MgLa2CoAg in P4/mmm, tetragonal; PBEsol+DMFT; maximum long-time d-shell magnetic moment in the paramagnetic phase 0.069 μ_B; maximum equal-time d-shell moment 1.332 μ_B; quasi-particle mass in units of the bare band mass 1.054
MoSi2-type Ti2Pd; PBEsol+DMFT; maximum long-time d-shell magnetic moment in the paramagnetic phase 0.114 μ_B; maximum equal-time d-shell moment 1.664 μ_B; quasi-particle mass in units of the bare band mass 1.176
Ni8CuRhAl10 in I4/mmm, tetragonal, +3% biaxial strain in the (001) plane; PBEsol+DMFT; maximum long-time d-shell magnetic moment in the paramagnetic phase 0.054 μ_B; maximum equal-time d-shell moment 1.073 μ_B; quasi-particle mass in units of the bare band mass 1.151
Mn2Co2PtNi3 in C2/m, monoclinic; PBEsol+DMFT (remark: not the ground state); maximum long-time d-shell magnetic moment in the paramagnetic phase 3.356 μ_B; maximum equal-time d-shell moment 3.556 μ_B